Compound	Space group	Case	Method	Remark	Result
w-AlN:Lu with Lu at 41.7% of cation sites	-	unstressed, one Al28Lu20N48 SQS, uniform polarity inversion across the flat-layer hexagonal state	r2SCAN+rVV10	this method missed its lab check; real films switch at far lower fields	ideal coercive field from the steepest point of the switching energy profile, forward 14.5 MV/cm; backward intrinsic coercive field (maximum-slope estimate from the switching path) 16.6 MV/cm
single Ti atom on free-standing ML 1H-MoS2 with one empty S column	-	adsorption minimum, periodically repeated 79-atom sheet	r2SCAN+rVV10	-	E_HOMO − E_vac (atom side) -5.63 eV; lowest unoccupied molecular orbital (LUMO) energy with respect to the vacuum on the atom's side of the sheet -4.43 eV
clean TiN (100) facet	-	bis(ethylbenzene)molybdenum adsorbed on a full inhibitor layer of butanal (bound by butanal → C4H7O* + ½ H2; 5.6 per nm²), less one molecule per cell,, supercell area of 1.78 nm²	transition-state theory on rev-vdW-DF2//r2SCAN+rVV10	not checked against measurements; with estimated vibrations	Arrhenius activation energy Ea,des for desorption of the intact molecule, T = 250 °C 0.65 eV; log10(k_des/s⁻¹) for molecular desorption at 150 °C 10.7; log10(k_des/s⁻¹) for molecular desorption at 250 °C 12.2
InO⁻ formation by electron attachment to gas-phase In(O)H with loss of a neutral hydrogen atom	-	-	CCSD(T)//ωB97X-D3(BJ)	not checked against measurements	0 K thermochemical threshold energy 0.17 eV
a-Si3N4 with 4.3 NH2/nm² and 4.3 NH/nm²	-	(cyclopentadienyl)tris(dimethylamido)hafnium adsorbed, supercell area of 1.16 nm²	HSE06-D3(BJ)//r2SCAN+rVV10	not checked against measurements; a lower, reacted state exists; one patch of a glass that a learned potential made; the slab has a lower form	ΔE_ads for the molecularly adsorbed state (negative = stable) -1.22 eV
gaseous P(tBu)Cl2	-	name: (tert-butyl)dichlorophosphine	ωB97M-V//ωB97X-D3(BJ)	-	vertical IE 9.25 eV
0.5 ML O(3-fold hollow)/Mo(110)-(2×1)	-	N atom (bonded to 2 C and Hf, and to Mo of the surface) of intact adsorbed Hf(NMe2)4, surface coverage 0.89 nm⁻²	PBEsol ΔSCF on r2SCAN+rVV10 geometries	not checked against measurements; partly dissociated, with a bond stretched by over 18%; at best metastable, as a reacted form is lower	N 1s XPS chemical shift vs. N bonded to 2 C and Hf in tetrakis(dimethylamido)hafnium vapor with the work function of the adsorbate-free surface added 0.40 eV
4H-SiC	P63mc	complex of hydrogen at an interstitial site and nitrogen at an interstitial site, 4H polytype, charge state +1, S = 1/2, approximately Cs symmetry	HSE06 hybrid DFT	-	total spin population on the C atoms 0.37 electrons; total spin population on the H atoms 0.01 electrons; total spin population on the N atoms 0.47 electrons; total spin population on the Si atoms 0.16 electrons